DFT results

Within rev-vdW-DF2//r²SCAN+rVV10, the reaction [C4H9O3P]H* + MoO2Cl2 → [C4H9O3P]MoO2Cl* + HCl at a full inhibitor layer of butylphosphonic acid (bound by BuPO3H2 + OH* → PC4H10O3* + H2O; 3.4 per nm²) on amorphous TiO2 with 4.1 OH per nm² (1.46 nm² cell) (remark: not checked against measurements; from a constrained structure, not a true saddle; one patch of a glass that a learned potential made; the products lie above the transition state) is found to have a transition-state energy (relative to the separated reactants) of -0.19 eV.